We ran r2SCAN meta-GGA on cleavage fracture on a (0001) plane decorated with Ge_Ru substitutional defects in ruthenium [P6$_{3}$/mmc] (Γ_Ge = 3.95 nm⁻² (1 per 4 primitive 2D cells), cell charge q = 0, cleaved between atomic planes spaced by 2.13 Å) (remark: r2SCAN probably overstates the clean faces' magnetism) and found that its cleavage stress σ at an opening of 0.25 Å (unrelaxed) is 28.9 GPa, its cleavage stress σ at an opening of 0.45 Å (unrelaxed) is 33.5 GPa, its cleavage stress σ at an opening of 0.65 Å (unrelaxed) is 32.3 GPa, its cleavage stress σ at an opening of 0.9 Å (unrelaxed) is 27.8 GPa, its cleavage stress σ at an opening of 1.4 Å (unrelaxed) is 17.0 GPa and its cleavage stress σ at an opening of 2.2 Å (unrelaxed) is 6.08 GPa.

When cleavage along the (110) plane of iridium [Fm-3m] (cleaved between atomic layers spaced 1.36 Å apart) is calculated with r2SCAN meta-GGA (remark: r2SCAN probably overstates the clean faces' magnetism), the cleavage stress σ at an opening of 0.15 Å (unrelaxed) is 25.1 GPa, the cleavage stress σ at an opening of 0.3 Å (unrelaxed) is 36.8 GPa, the cleavage stress σ at an opening of 0.45 Å (unrelaxed) is 40.6 GPa, the cleavage stress σ at an opening of 0.52 Å (unrelaxed) is 40.8 GPa, the cleavage stress σ at an opening of 0.6 Å (unrelaxed) is 40.5 GPa and the cleavage stress σ at an opening of 0.8 Å (unrelaxed) is 38.3 GPa.

We ran r2SCAN meta-GGA on cleavage along the (110) plane of strontium fluoride [Fm-3m] (fluorite structure, cleaved between atomic layers 2.05 Å apart, both surfaces terminated by Sr and F) and found that its cleavage stress σ at an opening of 0.15 Å (unrelaxed) is 5.91 GPa, its cleavage stress σ at an opening of 0.3 Å (unrelaxed) is 8.82 GPa, its cleavage stress σ at an opening of 0.45 Å (unrelaxed) is 9.95 GPa, its cleavage stress σ at an opening of 0.52 Å (unrelaxed) is 10.0 GPa, its cleavage stress σ at an opening of 0.6 Å (unrelaxed) is 9.92 GPa and its cleavage stress σ at an opening of 0.8 Å (unrelaxed) is 9.02 GPa.

We ran r2SCAN meta-GGA on cleavage along a (100) plane doped with V at Ti sites in titanium nitride [Fm-3m] (1 V per 4 primitive 2D cells (2.79 nm⁻²), neutral cell, cleavage plane between layers 2.12 Å apart, both faces expose Ti and N) and found that its cleavage stress σ at an opening of 0.25 Å (unrelaxed) is 30.1 GPa, its cleavage stress σ at an opening of 0.38 Å (unrelaxed) is 32.4 GPa, its cleavage stress σ at an opening of 0.45 Å (unrelaxed) is 32.0 GPa, its cleavage stress σ at an opening of 0.65 Å (unrelaxed) is 27.6 GPa, its cleavage stress σ at an opening of 0.9 Å (unrelaxed) is 19.8 GPa and its cleavage stress σ at an opening of 1.4 Å (unrelaxed) is 8.13 GPa.

We ran r2SCAN meta-GGA on cleavage along the (111) plane of indium arsenide [F-43m] (complementary In- and As-terminated surfaces, initial interplanar distance 2.65 Å at the cleavage plane) and found that its cleavage stress σ at an opening of 0.15 Å (unrelaxed) is 7.01 GPa, its cleavage stress σ at an opening of 0.3 Å (unrelaxed) is 10.8 GPa, its cleavage stress σ at an opening of 0.45 Å (unrelaxed) is 12.5 GPa, its cleavage stress σ at an opening of 0.6 Å (unrelaxed) is 13.0 GPa, its cleavage stress σ at an opening of 0.8 Å (unrelaxed) is 12.7 GPa and its cleavage stress σ at an opening of 1.05 Å (unrelaxed) is 11.4 GPa.

When cleavage along the (111) plane of cadmium selenide [F-43m] (complementary Cd- and Se-terminated surfaces, initial interplanar distance 2.65 Å at the cleavage plane) is calculated with r2SCAN meta-GGA, the cleavage stress σ at an opening of 0.15 Å (unrelaxed) is 5.70 GPa, the cleavage stress σ at an opening of 0.3 Å (unrelaxed) is 8.72 GPa, the cleavage stress σ at an opening of 0.45 Å (unrelaxed) is 10.1 GPa, the cleavage stress σ at an opening of 0.6 Å (unrelaxed) is 10.5 GPa, the cleavage stress σ at an opening of 0.8 Å (unrelaxed) is 10.1 GPa and the cleavage stress σ at an opening of 1.05 Å (unrelaxed) is 9.05 GPa.

When cleavage on the (10-11) plane of LiNbO3 [R3c] (LiNbO3-type structure, a corrugated cut whose sides interlock by 0.60 Å, with O outermost on both sides) is calculated with r2SCAN meta-GGA (remark: this cut was chosen for its relaxed work, and a flat one may break fewer bonds), the cleavage stress σ at an opening of 0.15 Å (unrelaxed) is 12.9 GPa, the cleavage stress σ at an opening of 0.3 Å (unrelaxed) is 21.1 GPa, the cleavage stress σ at an opening of 0.45 Å (unrelaxed) is 25.3 GPa, the cleavage stress σ at an opening of 0.6 Å (unrelaxed) is 27.1 GPa, the cleavage stress σ at an opening of 0.66 Å (unrelaxed) is 27.2 GPa and the cleavage stress σ at an opening of 0.8 Å (unrelaxed) is 26.6 GPa.

We ran r2SCAN meta-GGA on cleavage on the (11-20) plane of Ni2Al3 [P-3m1] (D513 structure, cut between atomic planes 2.00 Å apart, with Ni and Al outermost on both sides) and found that its cleavage stress σ at an opening of 1.05 Å (unrelaxed) is 20.5 GPa, its cleavage stress σ at an opening of 1.4 Å (unrelaxed) is 14.8 GPa, its cleavage stress σ at an opening of 1.9 Å (unrelaxed) is 7.43 GPa, its cleavage stress σ at an opening of 2.6 Å (unrelaxed) is 2.35 GPa and its cleavage stress σ at an opening of 3.6 Å (unrelaxed) is 0.47 GPa.

When cleavage through a sheet of interstitial B in the (100) plane of Mo [Im-3m] (2.52 B per nm² or 1 per 4 primitive cells of the plane, neutral cell, cut between atomic planes 1.58 Å apart) is calculated with r2SCAN meta-GGA (remark: r2SCAN probably overstates the clean faces' magnetism), the cleavage stress σ at an opening of 0.25 Å (unrelaxed) is 30.7 GPa, the cleavage stress σ at an opening of 0.45 Å (unrelaxed) is 38.9 GPa, the cleavage stress σ at an opening of 0.59 Å (unrelaxed) is 40.2 GPa, the cleavage stress σ at an opening of 0.65 Å (unrelaxed) is 40.1 GPa, the cleavage stress σ at an opening of 0.9 Å (unrelaxed) is 36.5 GPa and the cleavage stress σ at an opening of 1.4 Å (unrelaxed) is 25.6 GPa.

We ran r2SCAN meta-GGA on cleavage fracture on a (110) plane decorated with Si_Ru substitutional defects in ruthenium aluminide [Pm-3m] (1 Si per 4 primitive 2D cells (1.99 nm⁻²), neutral cell, cleavage plane between layers 2.11 Å apart, both faces expose Ru and Al) (remark: r2SCAN probably overstates the clean faces' magnetism) and found that its cleavage stress σ at an opening of 2.2 Å (unrelaxed) is 5.28 GPa.

We ran r2SCAN meta-GGA on cleavage along the (110) plane of tantalum nitride [Fm-3m] (cleaved between atomic layers 1.55 Å apart, each surface terminated by both Ta and N) (remark: in r2SCAN the structure is unstable, or nearly so, even before it's strained; r2SCAN probably overstates the clean faces' magnetism) and found that its cleavage stress σ at an opening of 0.15 Å (unrelaxed) is 23.0 GPa, its cleavage stress σ at an opening of 0.3 Å (unrelaxed) is 34.5 GPa, its cleavage stress σ at an opening of 0.45 Å (unrelaxed) is 38.1 GPa, its cleavage stress σ at an opening of 0.49 Å (unrelaxed) is 38.2 GPa, its cleavage stress σ at an opening of 0.6 Å (unrelaxed) is 37.3 GPa and its cleavage stress σ at an opening of 0.8 Å (unrelaxed) is 31.9 GPa.

When cleavage fracture on a (10-10) plane decorated with Zn_Al substitutional defects in aluminum nitride [P6$_{3}$mc] (wurtzite, 1.62 Zn atoms/nm² (1 per 4 primitive surface cells), charge-neutral supercell, cleaved across an interlayer spacing of 1.79 Å, both faces terminated by Al and N) is calculated with r2SCAN meta-GGA, the cleavage stress σ at an opening of 0.25 Å (unrelaxed) is 36.2 GPa, the cleavage stress σ at an opening of 0.45 Å (unrelaxed) is 42.0 GPa, the cleavage stress σ at an opening of 0.65 Å (unrelaxed) is 39.7 GPa, the cleavage stress σ at an opening of 0.9 Å (unrelaxed) is 32.5 GPa, the cleavage stress σ at an opening of 1.4 Å (unrelaxed) is 17.8 GPa and the cleavage stress σ at an opening of 2.2 Å (unrelaxed) is 5.67 GPa.

When cleavage on the (100) plane of CoSi [P213] (B20 structure, cut between atomic planes 1.28 Å apart, with Co and Si outermost on both sides) is calculated with r2SCAN meta-GGA (remark: r2SCAN probably overstates the clean faces' magnetism), the cleavage stress σ at an opening of 1.05 Å (unrelaxed) is 23.4 GPa, the cleavage stress σ at an opening of 1.4 Å (unrelaxed) is 13.0 GPa, the cleavage stress σ at an opening of 1.9 Å (unrelaxed) is 5.29 GPa, the cleavage stress σ at an opening of 2.6 Å (unrelaxed) is 2.27 GPa and the cleavage stress σ at an opening of 3.6 Å (unrelaxed) is 0.79 GPa.

We ran r2SCAN meta-GGA on cleavage fracture on a (001) plane decorated with Cu_Mo substitutional defects in molybdenum disilicide [I4/mmm] (C11b structure, 2.44 Cu per nm² or 1 per 4 primitive cells of the plane, charge-neutral cell, cleaved between atomic planes 1.33 Å apart, Si-terminated on both sides) and found that its cleavage stress σ at an opening of 0.25 Å (unrelaxed) is 24.7 GPa, its cleavage stress σ at an opening of 0.45 Å (unrelaxed) is 30.5 GPa, its cleavage stress σ at an opening of 0.53 Å (unrelaxed) is 30.9 GPa, its cleavage stress σ at an opening of 0.65 Å (unrelaxed) is 30.2 GPa, its cleavage stress σ at an opening of 0.9 Å (unrelaxed) is 26.0 GPa and its cleavage stress σ at an opening of 1.4 Å (unrelaxed) is 14.2 GPa.

We ran r2SCAN meta-GGA on cleavage fracture on a (111) plane decorated with O_Si substitutional defects in cobalt disilicide [Fm-3m] (fluorite prototype, 2.05 O/nm² or 1 per 4 primitive cells in the plane, uncharged cell, cleavage between planes with d = 1.53 Å, Si outermost on both fracture surfaces) (remark: r2SCAN probably overstates the clean faces' magnetism) and found that its cleavage stress σ at an opening of 0.25 Å (unrelaxed) is 22.2 GPa, its cleavage stress σ at an opening of 0.45 Å (unrelaxed) is 25.5 GPa, its cleavage stress σ at an opening of 0.65 Å (unrelaxed) is 23.0 GPa, its cleavage stress σ at an opening of 0.9 Å (unrelaxed) is 16.9 GPa, its cleavage stress σ at an opening of 1.4 Å (unrelaxed) is 8.04 GPa and its cleavage stress σ at an opening of 2.2 Å (unrelaxed) is 2.57 GPa.

When cleavage along the (0001) plane of platinum diselenide [P-3m1] (1T polytype, split across a 2.70 Å interplanar gap, selenium exposed on both sides) is calculated with r2SCAN+rVV10, the cleavage stress σ at an opening of 0.15 Å (unrelaxed) is 0.57 GPa, the cleavage stress σ at an opening of 0.3 Å (unrelaxed) is 0.96 GPa, the cleavage stress σ at an opening of 0.45 Å (unrelaxed) is 1.24 GPa, the cleavage stress σ at an opening of 0.6 Å (unrelaxed) is 1.42 GPa, the cleavage stress σ at an opening of 0.8 Å (unrelaxed) is 1.53 GPa and the cleavage stress σ at an opening of 0.9 Å (unrelaxed) is 1.54 GPa.

We ran r2SCAN meta-GGA on cleavage fracture on a (100) plane decorated with Ta_Cu substitutional defects in copper [Fm-3m] (Γ_Ta = 3.92 nm⁻² (1 per 4 primitive 2D cells), cell charge q = 0, cleaved between atomic planes spaced by 1.79 Å) and found that its cleavage stress σ at an opening of 2.2 Å (unrelaxed) is 5.40 GPa.

When cleavage along the (011) plane of Cu$_{3}$Sn intermetallic [Pmmn] (D0ₐ-type (b < c < a), symmetric Cu termination, cut across a 0.61 Å interplanar gap) is calculated with r2SCAN meta-GGA, the cleavage stress σ at an opening of 0.15 Å (unrelaxed) is 9.05 GPa, the cleavage stress σ at an opening of 0.3 Å (unrelaxed) is 13.9 GPa, the cleavage stress σ at an opening of 0.45 Å (unrelaxed) is 16.4 GPa, the cleavage stress σ at an opening of 0.53 Å (unrelaxed) is 16.5 GPa, the cleavage stress σ at an opening of 0.6 Å (unrelaxed) is 16.5 GPa and the cleavage stress σ at an opening of 0.8 Å (unrelaxed) is 15.7 GPa.